Au1 Pd6 Te1 (No. 225) by r2SCAN → shear modulus 33 GPa, Young's modulus 92 GPa
Ni1 O6 Se1 Zn2 (No. 146) by r2SCAN+U → shear modulus 78 GPa, Young's modulus 205 GPa
CoBe2 (Fd-3m) by r2SCAN → shear modulus 150 GPa, Young's modulus 346 GPa
Ce1 Cu2 In1 (No. 225) by r2SCAN → shear modulus 38 GPa, Young's modulus 98 GPa
Sc3Ir2In3 (P-62m) by r2SCAN → shear modulus 49 GPa, Young's modulus 129 GPa
Co3NiAlGe3 (R3) by r2SCAN → shear modulus 94 GPa, Young's modulus 240 GPa
Bi2 O1 Sr3 (No. 63) by r2SCAN → shear modulus 22 GPa, Young's modulus 56 GPa
Ir1 Mn1 O4 (No. 109) by r2SCAN → shear modulus 112 GPa, Young's modulus 295 GPa
Sc5SiTe5 (C2/m) by r2SCAN+rVV10 → shear modulus 40 GPa, Young's modulus 98 GPa
La4 Te7 (No. 117) by r2SCAN+rVV10 → shear modulus 28 GPa, Young's modulus 72 GPa
C1 Ge1 Ta1 V1 (No. 164) by r2SCAN → shear modulus 104 GPa, Young's modulus 267 GPa
La3HfO (Pm-3m) by r2SCAN+rVV10 → shear modulus 34 GPa, Young's modulus 89 GPa